Computed values

Ca2(PO4)I (Pbcm) by DD-RSH-CAM with spin-orbit coupling -> theoretical excess of the least direct gap over the band gap by DD-RSH-CAM 0.00 eV